{"compound": "Na6UO6", "space_group": "R-3, rhombohedral", "method": "r2SCAN", "hole effective mass m_h* in the (001) plane [m₀]": 6.9, "c-axis hole effective mass [m₀]": 4.5}
{"compound": "C14H16N2S4", "space_group": "C2/c, monoclinic", "method": "r2SCAN+rVV10", "hole effective mass along the b axis [m₀]": 2.9, "c-axis hole effective mass [m₀]": 5.3}
{"compound": "SrPbGeO4", "space_group": "P2_12_12_1, orthorhombic", "method": "r2SCAN", "hole effective mass along the b axis [m₀]": 1.9, "c-axis hole effective mass [m₀]": 2.3, "hole effective mass along a [m₀]": 8.2}
{"compound": "C9H13NOS2", "space_group": "P2_1/m, monoclinic", "method": "r2SCAN+rVV10", "hole effective mass along a [m₀]": 7.4, "hole effective mass along the b axis [m₀]": 9.3}
{"compound": "SrTeS3", "space_group": "Pna21", "method": "r2SCAN+rVV10", "hole effective mass along the b axis [m₀]": 0.44, "c-axis hole effective mass [m₀]": 0.51, "hole effective mass along a [m₀]": 0.61}
{"compound": "Li2ZrWN4", "space_group": "Pmn21", "method": "r2SCAN", "c-axis hole effective mass [m₀]": 1.0, "hole effective mass along a [m₀]": 2.2, "hole effective mass along the b axis [m₀]": 2.8}
{"compound": "C11H16ClN5O2", "space_group": "Cc, monoclinic", "method": "r2SCAN+rVV10", "hole effective mass along the b axis [m₀]": 1.4, "effective mass of holes at an angle of 9° to [101] [m₀]": 22, "m* of holes at 23° from the c-axis [m₀]": 39}
{"compound": "C8H18O12U", "space_group": "P-1, triclinic", "method": "r2SCAN+rVV10", "m* of holes at 7° from the c-axis [m₀]": 12, "effective mass of holes at an angle of 22° to [111] [m₀]": 34}